amorphous In-Ga-Zn oxide (In:Ga:Zn = 2:3:1), O atom (bonded to 2 Ga and 1 Zn; 2.62 Å from the defect) at an O vacancy (charge 0; the missing O was bonded to 1 In and 2 Ga; nearest metals In at 1.6 Å, Ga at 1.8 Å, Ga at 2.1 Å, In at 2.9 Å and In at 3.6 Å) | LAK on r²SCAN geometries (remark: such values missed their lab check; a learned potential made the glass) | quadrupole coupling C_Q of ¹⁷O: -3.76 MHz
amorphous oxide with a metal composition of In:Ga:Zn = 3:1:1, O atom (bonded to 3 In and 1 Zn; 2.61 Å from the defect) at an O vacancy holding one H (charge -1; as H on metal; the missing O was bonded to 4 In; nearest metals In at 2.2 Å, In at 2.3 Å, In at 2.5 Å, In at 2.6 Å and Ga at 3.5 Å) | HSE06 on r²SCAN geometries (remark: such values missed their lab check; a learned potential made the glass; it may ionize in a larger cell; metals trap two of the electrons, and in HSE06 such forms are almost never as stable as charge +1) | quadrupole coupling C_Q of ¹⁷O: 2.72 MHz
amorphous indium gallium oxide with an atomic In:Ga ratio of 2:1, O atom (bonded to 3 In and 1 Ga; 3.95 Å from the defect) at interstitial H (charge -1; as a hydroxyl; nearest metals Ga at 2.5 Å, In at 2.6 Å, In at 2.7 Å, Ga at 2.8 Å and In at 3.5 Å) | DFT-r2SCAN (remark: such values missed their lab check; a learned potential made the glass; it may ionize in a larger cell; metals trap two of the electrons, and in HSE06 such forms are almost never as stable as charge +1) | quadrupole coupling C_Q of ¹⁷O: 2.25 MHz | field-gradient asymmetry η: 0.42
amorphous Ga-Zn oxide (Ga:Zn = 1:2), O atom (bonded to 2 Ga and 1 Zn; 3.28 Å from the defect) at interstitial H (charge -1; as a hydroxyl; nearest metals Ga at 2.3 Å, Zn at 2.4 Å, Zn at 2.6 Å, Zn at 2.7 Å and Zn at 3.0 Å) | DFT-r2SCAN (remark: such values missed their lab check; a learned potential made the glass; metals trap two of the electrons, and in HSE06 such forms are almost never as stable as charge +1; includes a lasting rearrangement of the glass) | quadrupole coupling C_Q of ¹⁷O: 4.68 MHz | field-gradient asymmetry η: 0.21
amorphous Ga-Zn oxide (Ga:Zn = 5:1), O atom (bonded to 2 Ga and 1 Zn; 2.63 Å from the defect) at an O vacancy (charge 0; the missing O was bonded to 2 Ga and 1 Zn; nearest metals Ga at 1.4 Å, Ga at 1.6 Å, Zn at 2.3 Å, Ga at 2.8 Å and Ga at 3.2 Å) | LAK on r²SCAN geometries (remark: such values missed their lab check; a learned potential made the glass) | quadrupole coupling C_Q of ¹⁷O: 5.52 MHz
amorphous Ga2O3, O atom (bonded to 3 Ga at 1.84 to 1.94 Å) (the highest in coupling of 3 such), defect-free, melt-quenched sample 5 | DFT-r2SCAN (remark: such values missed their lab check; a learned potential made the glass) | quadrupole coupling C_Q of ¹⁷O: 4.41 MHz | field-gradient asymmetry η: 0.42
amorphous indium gallium oxide with an atomic In:Ga ratio of 1:2, O atom (bonded to 3 Ga; 2.91 Å from the defect) at an O vacancy with two H 3.5 and 4.1 Å away (charge 0; as two H on metals; the missing O was bonded to 1 In and 2 Ga; the metals nearest to the vacant site are Ga at 2.0 Å, In at 2.0 Å, Ga at 2.3 Å, In at 3.0 Å and In at 3.5 Å) | DFT-r2SCAN (remark: such values missed their lab check; a learned potential made the glass) | quadrupole coupling C_Q of ¹⁷O: 6.00 MHz | field-gradient asymmetry η: 0.89
amorphous gallium zinc oxide with an atomic Ga:Zn ratio of 2:1, O atom (bonded to 2 Ga and 2 Zn; 3.30 Å from the defect) at interstitial H (charge +1; as a hydroxyl; nearest metals Ga at 2.4 Å, Ga at 2.5 Å, Zn at 2.5 Å, Ga at 2.6 Å and Ga at 3.4 Å) | LAK on r²SCAN geometries (remark: such values missed their lab check; a learned potential made the glass; includes a lasting rearrangement of the glass) | quadrupole coupling C_Q of ¹⁷O: 3.00 MHz
amorphous indium zinc oxide with an atomic In:Zn ratio of 1:5, O atom (neighbours Zn at 1.98 Å (which has 4 O), Zn at 2.02 Å (4 O), In at 2.18 Å (5 O), In at 2.34 Å (5 O); 2.62 Å from the defect) at an O vacancy holding one H (charge +1; as H on metal; the missing O was bonded to 2 In and 1 Zn; nearest metals Zn at 2.0 Å, In at 2.1 Å, In at 2.5 Å, Zn at 2.8 Å and Zn at 3.2 Å) | HSE06 on r²SCAN geometries (remark: such values missed their lab check; a learned potential made the glass; the sign means little, as η is near 1) | quadrupole coupling C_Q of ¹⁷O: -2.35 MHz | field-gradient asymmetry η: 0.91
amorphous indium gallium oxide with an atomic In:Ga ratio of 3:1, O atom (bonded to 3 In and 1 Ga; 2.73 Å from the defect) at two interstitial H from a split H2 (charge 0; as one H on metal and a hydroxyl; the metals nearest to either H are In at 1.9 Å, In at 2.4 Å, Ga at 2.4 Å, In at 2.5 Å and In at 2.9 Å) | DFT-r2SCAN (remark: such values missed their lab check; a learned potential made the glass) | quadrupole coupling C_Q of ¹⁷O: -2.30 MHz | field-gradient asymmetry η: 0.13
amorphous oxide with a metal composition of In:Ga:Zn = 3:2:1, O atom (bonded to 2 In and 1 Ga at 1.93 to 2.16 Å), defect-free, melt-quenched sample 4 | HSE06 on r²SCAN geometries (remark: such values missed their lab check; a learned potential made the glass; the sign means little, as η is near 1) | quadrupole coupling C_Q of ¹⁷O: 4.01 MHz
amorphous indium zinc oxide with an atomic In:Zn ratio of 2:1, O atom (bonded to 2 In and 2 Zn; 3.44 Å from the defect) at an O vacancy (charge +2; the missing O was bonded to 3 In; nearest metals In at 2.0 Å, In at 2.5 Å, In at 3.4 Å, In at 3.5 Å and In at 3.7 Å) | LAK on r²SCAN geometries (remark: such values missed their lab check; a learned potential made the glass) | quadrupole coupling C_Q of ¹⁷O: 3.75 MHz
amorphous oxide with a metal composition of In:Ga:Zn = 4:1:1, O atom (bonded to 3 In and 1 Ga at 1.90 to 2.26 Å), defect-free, melt-quenched sample 5 | HSE06 on r²SCAN geometries (remark: such values missed their lab check; a learned potential made the glass) | quadrupole coupling C_Q of ¹⁷O: -2.84 MHz
amorphous indium gallium oxide with an atomic In:Ga ratio of 1:1, O atom (bonded to 2 In and 1 Ga at 1.93 to 2.12 Å), defect-free, melt-quenched sample 5 | HSE06 on r²SCAN geometries (remark: such values missed their lab check; a learned potential made the glass) | quadrupole coupling C_Q of ¹⁷O: 2.57 MHz
amorphous indium zinc oxide with an atomic In:Zn ratio of 1:1, O atom (bonded to 2 In and 2 Zn; 3.12 Å from the defect) at interstitial H (charge -1; as a hydroxyl; nearest metals In at 2.2 Å, Zn at 2.3 Å, Zn at 2.3 Å, Zn at 2.5 Å and Zn at 2.8 Å) | LAK on r²SCAN geometries (remark: such values missed their lab check; a learned potential made the glass; it may ionize in a larger cell; metals trap two of the electrons, and in HSE06 such forms are almost never as stable as charge +1) | quadrupole coupling C_Q of ¹⁷O: 3.35 MHz
amorphous In-Ga-Zn oxide (In:Ga:Zn = 1:4:1), O atom (bonded to 2 In and 2 Ga; to 1 In and 2 Ga without the defect; 2.99 Å from the defect) at interstitial H (charge -1; as a hydroxyl; nearest metals Ga at 2.4 Å, Ga at 2.7 Å, In at 2.8 Å, In at 3.0 Å and Ga at 3.1 Å) | LAK on r²SCAN geometries (remark: such values missed their lab check; a learned potential made the glass; metals trap two of the electrons, and in HSE06 such forms are almost never as stable as charge +1) | quadrupole coupling C_Q of ¹⁷O: 2.04 MHz
amorphous oxide with a metal composition of In:Ga:Zn = 10:1:1, O atom (bonded to 4 In; 3.90 Å from the defect) at an O vacancy with one H 3.6 Å away (charge -1; as H on metal; the missing O was bonded to 3 In and 1 Zn; the metals nearest to the vacant site are In at 1.7 Å, In at 2.0 Å, In at 2.3 Å, In at 3.5 Å and In at 3.9 Å) | DFT-r2SCAN (remark: such values missed their lab check; a learned potential made the glass; it may ionize in a larger cell; metals trap two of the electrons, and in HSE06 such forms are almost never as stable as charge +1) | quadrupole coupling C_Q of ¹⁷O: 1.62 MHz | field-gradient asymmetry η: 0.83
amorphous In-Ga-Zn oxide (In:Ga:Zn = 5:1:6), O atom (bonded to 3 In and 1 Zn; 2.61 Å from the defect) at an O vacancy with one H 2.5 Å away (charge -1; as H on metal; the missing O was bonded to 2 In and 2 Zn; the metals nearest to the vacant site are In at 1.6 Å, In at 1.9 Å, In at 2.5 Å, Zn at 2.5 Å and Zn at 2.8 Å) | HSE06 on r²SCAN geometries (remark: such values missed their lab check; a learned potential made the glass; it may ionize in a larger cell; metals trap two of the electrons, and in HSE06 such forms are almost never as stable as charge +1; includes a lasting rearrangement of the glass) | quadrupole coupling C_Q of ¹⁷O: 2.93 MHz
amorphous oxide with a metal composition of In:Ga:Zn = 1:2:1, O atom (bonded to 1 In and 2 Ga at 1.84 to 2.41 Å), defect-free, melt-quenched sample 5 | HSE06 on r²SCAN geometries (remark: such values missed their lab check; a learned potential made the glass) | quadrupole coupling C_Q of ¹⁷O: 5.59 MHz
amorphous oxide with a metal composition of In:Ga:Zn = 1:3:6, O atom (bonded to 2 In and 1 Zn; 3.04 Å from the defect) at an O vacancy with one H 4.0 Å away (charge -1; as H on metal; the missing O was bonded to 2 Ga and 2 Zn; the metals nearest to the vacant site are Ga at 1.3 Å, Zn at 1.8 Å, Zn at 2.0 Å, Zn at 3.1 Å and Ga at 3.6 Å) | DFT-r2SCAN (remark: such values missed their lab check; a learned potential made the glass; metals trap two of the electrons, and in HSE06 such forms are almost never as stable as charge +1; includes a lasting rearrangement of the glass) | quadrupole coupling C_Q of ¹⁷O: -4.17 MHz | field-gradient asymmetry η: 0.69
amorphous oxide with a metal composition of In:Ga:Zn = 3:1:2, O atom (bonded to 2 In and 1 Zn; 2.70 Å from the defect) at an O vacancy (charge +2; the missing O was bonded to 1 In, 1 Ga and 1 Zn; nearest metals Zn at 1.8 Å, Ga at 2.0 Å, In at 2.6 Å, In at 3.3 Å and In at 3.4 Å) | DFT-r2SCAN (remark: such values missed their lab check; a learned potential made the glass; the structure isn't a minimum in HSE06) | quadrupole coupling C_Q of ¹⁷O: 5.24 MHz | field-gradient asymmetry η: 0.14
amorphous Ga-Zn oxide (Ga:Zn = 1:1), O atom (bonded to 1 Ga and 2 Zn; 3.24 Å from the defect) at an O vacancy holding two H (charge +2; as one H on metal and a hydroxyl; the missing O was bonded to 2 Ga and 1 Zn; nearest metals Zn at 1.7 Å, Ga at 1.8 Å, Ga at 3.0 Å, Ga at 3.1 Å and Ga at 3.6 Å) | DFT-r2SCAN (remark: such values missed their lab check; a learned potential made the glass; includes a lasting rearrangement of the glass) | quadrupole coupling C_Q of ¹⁷O: -3.58 MHz | field-gradient asymmetry η: 0.88
amorphous indium zinc oxide with an atomic In:Zn ratio of 1:2, O atom (bonded to 2 In and 2 Zn at 2.08 to 2.20 Å), defect-free, melt-quenched sample 6 | HSE06 on r²SCAN geometries (remark: such values missed their lab check; a learned potential made the glass) | quadrupole coupling C_Q of ¹⁷O: -3.01 MHz
amorphous In-Ga-Zn oxide (In:Ga:Zn = 2:1:3), O atom (bonded to 3 In and 1 Zn; 3.09 Å from the defect) at an O vacancy holding two H (charge 0; as two H on metals; the missing O was bonded to 2 In and 2 Zn; nearest metals In at 2.2 Å, In at 2.2 Å, Zn at 2.4 Å, Zn at 3.1 Å and Zn at 3.1 Å) | DFT-r2SCAN (remark: such values missed their lab check; a learned potential made the glass) | quadrupole coupling C_Q of ¹⁷O: 4.26 MHz | field-gradient asymmetry η: 0.34